Calculated properties

1. CsKAuAs (Ama2), on the lattice of RbKAuAs: r2SCAN (remark: without LO-TO splitting) top optical phonon 215 cm⁻¹
2. CuIrGeS4 (Imma): r2SCAN hole mass (harmonic mean over directions) 0.572 m_e
3. BePbSn2Te4 (P2/m): r2SCAN density of states within about 0.2 eV of the Fermi level 0.082 states/eV per atom
4. B2NAs (P-4m2), uniaxial strain ∥ [001]: +1.6%, transverse dimensions constant: CAM-B3LYP theoretical band gap 3.90 eV
5. Heusler HfNi2Sn: r2SCAN resistivity at 300 K 37.6 μΩ cm
6. strontium magnesium hydride SrMg2H6 (P-31m), ε_biax = -1.5% in the (11-20) plane: optPBE-vdW volume 12.9 Å³ per atom
7. La2ZnIn (Pmm2): WC density of states within about 0.2 eV of the Fermi level 0.926 states/eV per atom, mean Fermi velocity 2.454 10⁵ m/s
8. intermetallic SrNi2Cd (R-3m): TM density of states within about 0.2 eV of the Fermi level 0.574 states/eV per atom
9. PdCl3F (Cm): r2SCAN+SOC energy of formation -0.63 eV per atom
10. Mg2Cd3Se3Te2 (R3m): PBEsol elastic Debye temperature 183.9 K
11. hafnium ruthenium telluride HfRuTe (F-43m): PBEsol (remark: without LO-TO splitting) top optical phonon 210 cm⁻¹
12. In4AlAs3Sb2 (R3m), ε_biax = -0.75% in the (0001) plane: r2SCAN+rVV10+SOC theoretical band gap 0.00 eV
13. intermetallic MgYIr2Ga2 (P-3m1), ε_biax = +2% in the (0001) plane: SCAN+rVV10 density of states within about 0.2 eV of the Fermi level 0.324 states/eV per atom, energy relative to the unstrained cell 12.21 meV/atom, mean in-plane stress, positive in tension 5.939 GPa
14. titanium niobium aluminum carbide TiNb2AlC2 (P63/mmc): PBEsol bulk modulus 202 GPa
15. lanthanum indium telluride LaInTe2 (R3m), [11-20] axis strained uniaxially by +1%: r2SCAN volume 38.3 Å³ per atom
16. strontium aluminum phosphide SrAl2P2 (R-3m), using the SrIn2P2 cell parameters: CAM-B3LYP theoretical smallest direct gap 3.478 eV
17. Mg3Rh4Al (P4/mmm): optB86b-vdW density of states within about 0.2 eV of the Fermi level 0.452 states/eV per atom
18. TiMoSi4C6 (Pmm2): MS1 volume 11.3 Å³ per atom
19. vanadium lead iodide VPb2I6 (C2/m), using the VSn2I6 cell parameters: LC-ωPBE net moment 0.33 μB per atom
20. InAl3PAs3 (Pmm2), at 4 GPa: r2SCAN longest distance from As to its first shell of neighbours 2.565 Å, change in volume -4.729 %
21. alpha-B (R-3m), -1.5% uniaxial strain along [11-20]: r2SCAN (remark: without LO-TO splitting) top optical phonon 1201 cm⁻¹
22. W2TaMo3 (Cmm2): HSE06 density of states within about 0.2 eV of the Fermi level 0.368 states/eV per atom
23. niobium vanadium oxide NbV3O10 (Pm): r2SCAN+D3(BJ) theoretical band gap 1.76 eV
24. molybdenum sulfide MoS3 (Imma), ε_biax = -1% in the (001) plane: CHGNet 0.3.0 (machine-learned potential) lowest optical phonon at the zone centre (negative if imaginary) -200.4 cm⁻¹
25. intermetallic MoAu6Al (P4/mmm): HSE06 (remark: not the ground state) theoretical band gap 0.00 eV
26. Mg2HgZnTe2S2 (Fmm2): r2SCAN mean electronic relative permittivity 6.290, long-wavelength refractive index (mean over directions) 2.508
27. intermetallic LaSc2Ga3 (P4/mmm): r2SCAN+D3(BJ)-ATM density of states within about 0.2 eV of the Fermi level 0.447 states/eV per atom
28. intermetallic CoSn (P21/m), using the AuSn cell parameters: AM05 density of states within about 0.2 eV of the Fermi level 1.187 states/eV per atom, mean Fermi velocity 2.621 10⁵ m/s, spin polarisation near the Fermi level -58.07 %, largest spin moment on one atom 1.539 μB
29. calcium hafnium oxide CaHfO3 (R3c): PBEsol0 (remark: without LO-TO splitting) top optical phonon 815 cm⁻¹
30. SrCO3 (R3m): MACE-MPA-0 (machine-learned potential) lowest optical phonon at the zone centre (negative if imaginary) 48.56 cm⁻¹
31. Ba2Mg2O2SeTe (P3m1): HSE06 theoretical band gap 2.99 eV
32. Na2MgTiSe4 (I-4), at 1 GPa: PBEsol (remark: doubtful: it relaxed to a cell whose proportions differ from the given one's by over 8%) lowest optical phonon at the zone centre (negative if imaginary) 43.35 cm⁻¹